L12 Pd3Pt [Pm-3m] by SevenNet-0 (machine-learned potential) → cell volume per atom 15 Å³/atom
PtPdGeSi [P21/m], (010) surface, 3.6 Å film by DFT-PBEsol → average DOS within approximately ±0.2 eV of the Fermi level 0.642 states/eV per atom
NaSb₃F₁₀ [No. 173], neutral vacant fluorine site (Va_{F}) (site 2 of 4), 28-atom supercell by r2SCAN+D3(BJ)-ATM → total magnetic moment per cell 1 Bohr magnetons, largest local spin magnetic moment μ_spin 0.099 Bohr magnetons
Li2HfO3 [C2/m] by HSE06@PBE → calculated smallest direct gap 6.484 eV